[r2SCAN with a full core hole] low-density amorphous InGaZnO4 (5.53 g/cm³), O atom (neighbours Ga at 1.86 Å (which has 4 O), Zn at 1.94 Å (4 O), Zn at 2.06 Å (4 O), Zn at 2.09 Å (5 O); 2.32 Å from the defect) at an O vacancy (charge +2; the missing O was bonded to 1 In and 3 Zn; nearest metals Zn at 2.1 Å, In at 2.2 Å, Zn at 2.7 Å, Zn at 2.8 Å and Ga at 3.3 Å) (remark: such values missed their lab check; a learned potential made the glass): defect-induced shift of the same atom's O K-edge onset = 0.35 eV, shift in the center of gravity of the O K-edge absorption relative to the same atom without the defect = -0.09 eV
[r2SCAN on r2SCAN+rVV10 geometries] α-quartz SiO2(0001) surface at a geminal hydroxyl coverage of 9.7 nm⁻², C atom (in C12H33HfN4; bonded to 3 H and C; C-C 1.53 Å; one of 3 alike) of reacted Hf(NEtMe)4 (turned into C12H33HfN4 (with H from the slab, on O)), adsorbed at an areal density of 0.70/nm² (remark: other products may be lower): ground-state Bader charge of C = 0.01 e, Bader charge of C with the core hole (hole charge included) = -1.11 e, adsorbate's uptake of Bader electrons in response to core ionisation (overstates the charge transfer) = 0.07